Relaxed structures from a DFT study of S on C's site at the Si core of the 90° Shockley partial in SiC (F-43m)

They can include metastable forms and reference structures, such as a clean host or a free molecule. Learned potentials proposed many of the starting structures, and made any amorphous part.

The defect in the dipole's cell (C287SSi288), relaxed in r2SCAN:
576
Lattice="15.0888 -15.1411 0.0158 16.9147 15.1411 -0.0209 0 0 12.3218" pbc="T T T"
Si 17.452 -12.281 0.012
C 12.053 -10.421 0.012
Si 13.833 -9.78 0.009
C 8.437 -7.899 0.021
C 13.821 -7.885 0.007
Si 10.243 -7.284 0.012
Si 15.606 -7.252 0.008
C 10.279 -5.36 0.009
C 15.644 -5.363 0.006
C 20.925 -5.38 0.005
Si 22.698 -4.785 0.022
Si 6.582 -4.715 0.023
Si 12.106 -4.726 0.006
Si 17.433 -4.729 0.002
C 22.753 -2.901 0.023
C 27.843 -2.919 0.007
C 6.468 -2.813 0.029
C 12.243 -2.829 0.024
C 17.546 -2.842 0.003
Si 2.859 -2.193 0.013
Si 14.091 -2.187 0.01
C 2.608 -0.306 0.035
C 14.316 -0.303 0.004
Si 0.801 0.323 0.005
Si 6.019 0.384 0.031
C 16.29 2.219 -0.003
C 27.266 2.153 0.006
Si 18.088 2.846 -0.006
Si 29.041 2.825 -0.005
Si 12.836 2.906 -0.001
C 18.157 4.737 0
C 23.547 4.674 0.029
C 12.87 4.769 0.004
Si 25.347 5.314 0.009
Si 14.635 5.38 0.001
Si 19.951 5.352 0.005
C 9.339 7.242 -0.004
C 14.636 7.257 0.005
C 19.964 7.252 0.002
Si 11.104 7.852 0.019
Si 16.4 7.888 0
Si 21.748 7.878 0.009
C 11.08 9.714 0.047
C 16.36 9.775 -0.004
C 21.722 9.785 -0.004
Si 12.825 10.354 0.005
Si 18.122 10.408 -0.007
C 18.023 12.298 -0.015
Si 14.466 12.906 -0.017
Si 10.928 0.512 0.14
Si 23.541 2.749 0.065
Si 24.522 -2.325 0.17
Si 8.143 -2.052 0.175
C 25.057 -0.502 0.606
Si 8.824 0.531 1.18
C 26.59 -0.496 1.317
C 13.05 -12.938 1.548
C 14.735 -10.406 1.549
C 20.028 -10.362 1.531
Si 16.503 -9.768 1.548
C 16.489 -7.884 1.546
C 21.773 -7.88 1.537
Si 12.932 -7.257 1.55
Si 23.544 -7.292 1.549
Si 18.259 -7.247 1.544
C 12.967 -5.355 1.549
C 18.29 -5.367 1.543
C 7.543 -5.304 1.549
Si 20.065 -4.75 1.545
Si 9.358 -4.673 1.518
Si 14.776 -4.73 1.547
C 20.153 -2.868 1.54
C 9.394 -2.735 1.462
Si 16.713 -2.197 1.544
Si 11.35 -2.142 1.53
C 22.175 -0.382 1.49
C 16.949 -0.314 1.528
Si 18.77 0.314 1.498
Si 30.169 0.31 1.512
C 3.255 2.233 1.536
C 13.655 2.226 1.539
C 18.966 2.202 1.528
C 8.453 2.332 1.468
Si 20.797 2.804 1.533
Si 4.974 2.913 1.521
Si 15.435 2.853 1.539
Si 10.21 2.958 1.525
C 15.499 4.74 1.542
C 20.848 4.709 1.543
C 26.244 4.658 1.541
C 10.222 4.801 1.537
Si 6.694 5.407 1.507
Si 11.994 5.384 1.544
Si 17.278 5.369 1.541
C 22.663 7.248 1.549
C 17.29 7.26 1.541
Si 13.748 7.874 1.547
Si 19.069 7.888 1.541
C 13.712 9.749 1.548
C 19.034 9.786 1.536
Si 15.459 10.394 1.536
Si 20.809 10.423 1.539
C 15.366 12.28 1.524
Si 17.101 12.93 1.525
C 16.883 14.821 1.52
Si 14.81 -12.295 1.551
Si 11.13 -9.817 1.556
C 11.131 -7.9 1.555
Si 7.538 -7.248 1.562
C 23.541 -5.445 1.558
Si 25.29 -4.839 1.625
C 3.8 -2.817 1.563
C 14.897 -2.834 1.557
Si 21.925 -2.271 1.554
Si 26.963 -2.332 1.555
Si 5.561 -2.141 1.599
C 5.317 -0.254 1.621
C 11.767 -0.292 1.585
Si 3.463 0.349 1.569
Si 13.52 0.338 1.559
Si 26.267 2.721 1.553
Si 22.654 5.323 1.568
C 11.989 7.245 1.556
C 25.262 -2.996 1.715
C 24.384 2.104 1.657
Si 23.92 0.23 1.869
C 9.1 -0.273 2.896
Si 8.596 -2.098 3.044
C 29.276 -0.338 3.012
Si 21.343 0.269 3.019
Si 27.399 0.261 2.964
Si 7.577 2.957 3.016
C 7.578 4.807 3.042
C 15.711 -12.926 3.09
Si 17.458 -12.282 3.095
C 12.05 -10.428 3.091
C 17.392 -10.4 3.088
Si 13.831 -9.783 3.089
Si 19.146 -9.755 3.082
C 8.44 -7.888 3.097
C 13.821 -7.888 3.088
C 19.129 -7.885 3.083
Si 15.606 -7.254 3.084
Si 20.892 -7.27 3.08
Si 10.234 -7.238 3.088
C 15.645 -5.365 3.085
C 20.902 -5.415 3.084
C 10.254 -5.305 3.07
Si 22.668 -4.844 3.091
Si 12.079 -4.703 3.082
Si 17.432 -4.731 3.084
Si 6.643 -4.644 3.1
C 22.677 -3.019 3.089
C 27.845 -2.905 3.102
C 12.165 -2.804 3.093
C 17.543 -2.846 3.082
C 6.634 -2.67 3.097
Si 2.847 -2.197 3.096
Si 14.035 -2.185 3.093
Si 19.331 -2.22 3.077
C 2.614 -0.306 3.092
C 14.305 -0.305 3.11
C 19.552 -0.333 3.057
Si 0.813 0.324 3.073
Si 16.114 0.327 3.084
Si 10.879 0.355 3.094
C 11.02 2.242 3.058
C 16.291 2.215 3.077
C 21.661 2.157 3.096
C 27.242 2.159 3.066
C 5.821 2.355 3.068
Si 18.092 2.842 3.073
Si 29.03 2.815 3.062
Si 12.799 2.859 3.075
C 12.849 4.738 3.083
C 18.162 4.737 3.078
C 23.546 4.679 3.129
Si 25.35 5.322 3.086
Si 9.343 5.403 3.073
Si 14.623 5.365 3.082
Si 19.957 5.356 3.083
C 14.628 7.246 3.085
C 9.337 7.254 3.082
C 19.975 7.264 3.08
Si 11.107 7.848 3.102
Si 16.395 7.881 3.081
Si 21.767 7.9 3.085
C 11.089 9.699 3.129
C 16.356 9.77 3.077
C 21.757 9.828 3.075
Si 12.824 10.357 3.094
Si 18.117 10.405 3.075
C 18.014 12.295 3.067
Si 14.46 12.915 3.056
Si 6.007 0.506 3.219
Si 23.532 2.755 3.186
Si 24.357 -2.349 3.267
C 23.848 -0.516 3.731
Si 8.107 0.521 4.244
C 22.309 -0.502 4.404
C 26.733 -0.384 4.548
C 8.438 2.327 4.548
C 13.036 -12.942 4.623
Si 14.804 -12.3 4.629
C 14.733 -10.41 4.629
C 20.027 -10.361 4.631
Si 11.148 -9.785 4.63
Si 16.5 -9.771 4.628
C 11.139 -7.876 4.623
C 16.486 -7.886 4.626
C 21.776 -7.877 4.62
Si 18.256 -7.251 4.623
Si 23.545 -7.281 4.637
Si 7.543 -7.237 4.637
Si 12.932 -7.249 4.624
C 12.967 -5.35 4.621
C 18.287 -5.375 4.624
C 23.542 -5.428 4.644
C 7.547 -5.304 4.633
Si 20.06 -4.764 4.623
Si 9.36 -4.675 4.622
Si 14.776 -4.726 4.623
C 20.139 -2.891 4.62
C 3.797 -2.831 4.625
C 14.89 -2.841 4.622
C 9.404 -2.739 4.616
Si 21.908 -2.328 4.611
Si 26.957 -2.275 4.632
Si 16.704 -2.202 4.62
Si 5.561 -2.146 4.631
C 16.945 -0.316 4.62
Si 3.412 0.338 4.648
Si 13.449 0.343 4.645
Si 18.747 0.317 4.602
Si 30.148 0.307 4.572
C 3.251 2.231 4.623
C 13.642 2.225 4.619
C 18.953 2.207 4.616
Si 15.431 2.85 4.616
Si 20.778 2.819 4.621
Si 26.337 2.803 4.638
Si 4.975 2.915 4.621
Si 10.198 2.905 4.596
C 15.496 4.737 4.62
C 20.841 4.72 4.627
C 26.278 4.708 4.622
C 10.216 4.769 4.608
Si 22.646 5.337 4.649
Si 6.696 5.406 4.593
Si 11.987 5.372 4.625
Si 17.278 5.365 4.619
C 11.986 7.236 4.638
C 17.289 7.257 4.62
C 22.663 7.258 4.63
Si 13.747 7.867 4.626
Si 19.068 7.884 4.62
C 13.713 9.741 4.628
C 19.033 9.78 4.614
Si 15.458 10.395 4.616
Si 20.809 10.42 4.614
C 15.363 12.285 4.603
Si 17.1 12.931 4.603
C 16.883 14.823 4.586
Si 25.299 -4.827 4.683
C 25.277 -2.976 4.74
Si 11.307 -2.148 4.65
C 5.158 -0.281 4.684
C 11.583 -0.267 4.693
C 24.557 2.139 4.741
Si 24.988 0.257 4.954
C 7.825 -0.279 5.954
Si 21.516 0.26 6.048
C 10.269 -5.331 6.15
Si 8.309 -2.134 6.061
C 19.641 -0.337 6.101
C 29.358 -0.342 6.127
Si 27.565 0.26 6.082
C 21.692 2.158 6.137
C 5.873 2.259 6.145
Si 7.586 2.944 6.098
C 7.577 4.795 6.126
Si 9.345 5.391 6.146
C 18.022 12.298 6.146
Si 14.465 12.906 6.144
C 15.706 -12.927 6.171
Si 17.453 -12.282 6.173
C 12.054 -10.42 6.169
C 17.392 -10.396 6.169
Si 13.834 -9.779 6.169
Si 19.144 -9.739 6.163
C 8.441 -7.886 6.177
C 13.821 -7.884 6.166
C 19.135 -7.868 6.164
Si 15.605 -7.252 6.167
Si 20.904 -7.251 6.161
Si 10.237 -7.247 6.159
C 15.643 -5.363 6.164
C 20.926 -5.38 6.166
Si 22.698 -4.785 6.183
Si 6.593 -4.699 6.167
Si 12.089 -4.715 6.164
Si 17.432 -4.73 6.162
C 22.754 -2.901 6.184
C 27.842 -2.919 6.169
C 6.518 -2.803 6.165
C 12.2 -2.824 6.159
C 17.545 -2.843 6.158
Si 2.86 -2.195 6.17
Si 14.044 -2.192 6.157
Si 19.341 -2.218 6.151
C 2.61 -0.307 6.194
C 14.302 -0.31 6.162
Si 0.803 0.323 6.166
Si 16.103 0.328 6.151
Si 6.046 0.367 6.176
C 16.284 2.215 6.158
C 27.267 2.154 6.166
C 11.076 2.348 6.152
Si 18.085 2.845 6.155
Si 23.543 2.753 6.225
Si 29.041 2.826 6.154
Si 12.832 2.902 6.159
C 18.156 4.736 6.161
C 23.549 4.68 6.189
C 12.869 4.766 6.165
Si 25.349 5.325 6.166
Si 14.633 5.378 6.162
Si 19.951 5.354 6.165
C 9.339 7.243 6.157
C 14.636 7.256 6.166
C 19.966 7.254 6.163
Si 11.104 7.852 6.18
Si 16.4 7.887 6.16
Si 21.753 7.884 6.167
C 11.08 9.714 6.208
C 16.36 9.774 6.157
C 21.728 9.79 6.156
Si 12.825 10.354 6.166
Si 18.122 10.408 6.153
Si 24.522 -2.325 6.331
Si 10.927 0.503 6.293
C 25.057 -0.502 6.767
Si 8.82 0.531 7.303
C 26.59 -0.496 7.478
C 9.411 -2.74 7.579
C 22.174 -0.382 7.65
C 8.45 2.33 7.623
C 13.051 -12.938 7.707
Si 14.81 -12.295 7.711
C 14.735 -10.406 7.709
C 20.029 -10.366 7.692
Si 11.13 -9.817 7.709
Si 16.503 -9.769 7.708
C 11.13 -7.899 7.7
C 16.489 -7.884 7.706
C 21.774 -7.881 7.699
Si 12.931 -7.257 7.707
Si 23.545 -7.292 7.71
Si 7.539 -7.247 7.717
Si 18.258 -7.247 7.704
C 12.967 -5.356 7.706
C 18.29 -5.367 7.703
C 23.54 -5.446 7.719
C 7.546 -5.302 7.708
Si 20.065 -4.75 7.705
Si 9.363 -4.671 7.66
Si 14.775 -4.73 7.704
C 20.152 -2.868 7.699
C 3.81 -2.816 7.714
C 14.896 -2.835 7.697
Si 21.925 -2.272 7.714
Si 26.963 -2.332 7.716
Si 16.713 -2.197 7.694
Si 5.579 -2.141 7.71
Si 11.352 -2.148 7.676
C 11.767 -0.297 7.747
C 16.95 -0.314 7.683
Si 3.471 0.348 7.724
Si 13.52 0.337 7.717
Si 18.77 0.314 7.657
Si 30.169 0.31 7.673
C 3.258 2.231 7.695
C 13.654 2.225 7.701
C 18.967 2.203 7.688
Si 26.267 2.721 7.712
Si 20.797 2.804 7.694
Si 4.979 2.908 7.677
Si 15.435 2.853 7.7
Si 10.207 2.956 7.682
C 15.499 4.74 7.703
C 20.848 4.71 7.703
C 26.244 4.658 7.698
C 10.221 4.799 7.698
Si 22.654 5.324 7.728
Si 6.695 5.406 7.668
Si 11.993 5.383 7.704
Si 17.278 5.369 7.701
C 11.989 7.245 7.717
C 22.664 7.249 7.71
C 17.29 7.261 7.701
Si 13.748 7.873 7.707
Si 19.07 7.889 7.701
C 13.712 9.749 7.709
C 19.036 9.787 7.697
Si 15.46 10.394 7.697
Si 20.813 10.425 7.693
C 15.366 12.28 7.685
Si 17.102 12.93 7.685
C 16.884 14.821 7.68
Si 25.29 -4.839 7.786
C 5.331 -0.256 7.774
C 24.384 2.104 7.817
C 25.262 -2.997 7.876
Si 23.92 0.23 8.029
Si 8.447 -2.006 8.953
C 9.087 -0.256 9.048
Si 27.399 0.261 9.124
C 12.049 -10.429 9.248
C 17.392 -10.401 9.248
Si 13.831 -9.784 9.249
Si 19.146 -9.756 9.241
C 13.821 -7.889 9.246
C 19.129 -7.886 9.243
Si 10.239 -7.274 9.238
Si 15.605 -7.254 9.244
Si 20.892 -7.271 9.241
C 15.645 -5.365 9.243
C 20.901 -5.415 9.245
C 10.265 -5.333 9.215
Si 6.639 -4.656 9.247
Si 12.096 -4.717 9.242
Si 17.431 -4.73 9.244
C 22.676 -3.02 9.25
C 12.211 -2.812 9.232
C 17.542 -2.845 9.238
C 6.62 -2.667 9.241
Si 2.854 -2.196 9.248
Si 14.083 -2.181 9.242
Si 19.331 -2.219 9.236
C 2.619 -0.305 9.249
C 19.553 -0.333 9.216
C 29.276 -0.338 9.172
Si 0.816 0.324 9.232
Si 16.127 0.332 9.241
Si 21.343 0.269 9.179
Si 10.885 0.361 9.239
C 11.019 2.243 9.219
C 16.297 2.219 9.237
C 27.241 2.158 9.226
C 5.821 2.352 9.23
Si 18.095 2.844 9.233
Si 29.029 2.814 9.221
Si 12.801 2.862 9.234
Si 7.577 2.953 9.174
C 12.85 4.74 9.244
C 18.163 4.738 9.238
C 7.579 4.803 9.203
Si 25.348 5.311 9.243
Si 9.343 5.402 9.234
Si 14.624 5.366 9.243
Si 19.958 5.356 9.243
C 14.629 7.247 9.245
C 9.337 7.253 9.243
C 19.975 7.264 9.241
Si 16.396 7.883 9.241
Si 21.765 7.896 9.242
C 16.358 9.771 9.238
C 21.757 9.826 9.235
Si 18.119 10.406 9.234
C 18.019 12.296 9.226
Si 14.461 12.915 9.217
C 15.712 -12.926 9.25
Si 17.459 -12.282 9.254
C 8.437 -7.901 9.254
Si 22.667 -4.845 9.252
C 27.846 -2.905 9.263
C 14.323 -0.3 9.266
C 21.661 2.155 9.256
Si 23.531 2.751 9.347
C 23.544 4.674 9.289
Si 11.107 7.848 9.262
C 11.089 9.699 9.29
Si 12.824 10.357 9.255
Si 24.356 -2.349 9.428
Si 6.001 0.504 9.379
C 23.847 -0.517 9.891
Si 8.094 0.516 10.415
C 22.308 -0.502 10.565
C 26.733 -0.384 10.709
Si 30.148 0.307 10.732
C 8.435 2.318 10.713
C 16.885 14.824 10.746
C 13.036 -12.941 10.784
Si 14.804 -12.3 10.789
C 14.732 -10.41 10.79
C 20.027 -10.36 10.791
Si 11.15 -9.796 10.791
Si 16.5 -9.771 10.788
C 11.142 -7.889 10.785
C 16.484 -7.885 10.787
C 21.776 -7.879 10.781
Si 7.527 -7.28 10.799
Si 12.935 -7.258 10.786
Si 18.255 -7.251 10.783
Si 23.545 -7.282 10.798
C 12.972 -5.355 10.783
C 18.286 -5.373 10.784
C 23.542 -5.429 10.805
C 7.516 -5.34 10.796
Si 9.346 -4.985 10.783
Si 20.059 -4.763 10.783
Si 25.299 -4.827 10.844
Si 14.785 -4.727 10.785
C 20.137 -2.89 10.781
C 3.798 -2.831 10.783
C 14.909 -2.843 10.785
S 9.417 -2.723 10.794
Si 21.907 -2.328 10.772
Si 26.957 -2.275 10.793
Si 16.717 -2.201 10.781
Si 5.547 -2.135 10.792
Si 11.658 -2.045 10.807
C 5.155 -0.277 10.85
C 16.952 -0.314 10.781
C 11.63 -0.215 10.846
Si 3.406 0.34 10.809
Si 18.751 0.319 10.763
Si 13.491 0.372 10.802
C 3.25 2.231 10.784
C 13.657 2.242 10.779
C 18.955 2.207 10.777
Si 20.777 2.816 10.782
Si 26.336 2.799 10.798
Si 4.972 2.917 10.781
Si 10.197 2.903 10.759
Si 15.442 2.86 10.777
C 15.501 4.744 10.781
C 20.838 4.716 10.788
C 26.277 4.703 10.783
C 10.215 4.766 10.769
Si 22.64 5.324 10.81
Si 6.696 5.404 10.754
Si 11.987 5.372 10.786
Si 17.281 5.369 10.779
C 11.986 7.236 10.799
C 22.652 7.242 10.791
C 17.29 7.259 10.781
Si 13.747 7.867 10.787
Si 19.068 7.885 10.781
C 13.714 9.741 10.788
C 19.035 9.781 10.774
Si 15.459 10.395 10.776
Si 20.81 10.419 10.774
C 15.365 12.285 10.763
Si 17.103 12.931 10.763
C 25.277 -2.977 10.901
C 24.556 2.136 10.902
Si 24.987 0.255 11.115
C 7.798 -0.254 12.156
Si 21.516 0.259 12.21
Si 27.564 0.26 12.243
C 15.705 -12.926 12.332
C 17.391 -10.395 12.329
Si 19.143 -9.738 12.324
C 19.134 -7.867 12.324
Si 20.903 -7.251 12.322
Si 19.342 -2.217 12.315
C 19.642 -0.336 12.263
C 29.359 -0.341 12.288
Si 16.115 0.333 12.316
C 21.691 2.156 12.299
C 5.867 2.267 12.31
C 11.079 2.351 12.313
Si 7.585 2.941 12.265
C 7.577 4.793 12.288
Si 9.345 5.39 12.308
